When the band of the O-H stretch of OH bonded to Hf (mixed with the O-H stretch of OH bonded to Hf and In; one mode per cell) at the reacting site after the step Hf-O-H* + InMe3 → Hf-O-InMe2* + CH4 (earlier: HfCl4 binds at O-H and loses Cl as HCl, then H2O replaces the grafted group's Cl with OH, releasing HCl (three times)) on α-cristobalite SiO2(101) with 4.9 single silanols per nm² (1.6 nm² cell) is calculated with r²SCAN+rVV10 (remark: such values missed their lab check in r2SCAN+rVV10; the product may have lower forms), the harmonic wavenumber is 3856 cm-1, the anharmonic wavenumber (Morse estimate) is 3670 cm-1 and the harmonic wavenumber with D in place of H is 2809 cm-1.